Computed values

compound, functional, remark, adsorption energy referenced to the isolated gas-phase atom (negative if bound) [eV]
single Cr atom adsorbed on 4H-SiC(0001) whose top-layer Si atoms each carry one H, HSE06+D3(BJ)//r²SCAN+rVV10, the same calculation in r2SCAN+rVV10 missed its lab check on metal adatoms, -0.577
"single Si adatom on Si(100)-(2×1), with one H on each dimer atom", r²SCAN+rVV10, "not checked against measurements; the adatom is metastable, as it's lower once it enters or rearranges the surface; it has partly or wholly broken a bond of the surface", -2.844
Co monomer on Cu(111) with a quarter of the first-layer atoms replaced by W, PBEsol, "the same calculation in r2SCAN+rVV10 missed its lab check on metal adatoms; the adatom is metastable, as it's lower once it enters or rearranges the surface; functionals disagree on its spin; the added element's arrangement is assumed", -4.523
a single Cu adatom on Fe(100), RPBE, the same calculation in r2SCAN+rVV10 missed its lab check on metal adatoms, -2.734
isolated W atom adsorbed on Mo(110) covered by two pseudomorphic Ta overlayers, r²SCAN+rVV10, this method missed its lab check on metal adatoms; the added element's arrangement is assumed, -6.029
aluminum adatom on palladium (100), RPBE, the same calculation in r2SCAN+rVV10 missed its lab check on metal adatoms; the slab's magnetism may be an artefact, -4.934
one adsorbed Y atom on the bare (10-10) surface of GaN, r²SCAN+rVV10, "this method missed its lab check on metal adatoms; the adatom is metastable, as it's lower once it enters or rearranges the surface", -5.009
tin adatom on tantalum (100), r²SCAN+rVV10, this method missed its lab check on metal adatoms, -5.389
Co monomer on Al(111) with a quarter of the first-layer atoms replaced by Ti, RPBE, "the same calculation in r2SCAN+rVV10 missed its lab check on metal adatoms; the adatom is metastable, as it's lower once it enters or rearranges the surface; functionals disagree on its spin; the added element's arrangement is assumed", -3.106
single Mo adatom on monolayer h-BN under 1.5% of biaxial tension, PBEsol, the same calculation in r2SCAN+rVV10 missed its lab check on metal adatoms; the program warned about an electronic state, -0.177
a single P adatom on W(100), r²SCAN+rVV10, not checked against measurements; the program warned about an electronic state; the slab's magnetism may be an artefact, -7.179
a single Ti adatom on Au(100), RPBE, "the same calculation in r2SCAN+rVV10 missed its lab check on metal adatoms; the adatom is metastable, as it's lower once it enters or rearranges the surface; functionals disagree on its spin", -4.116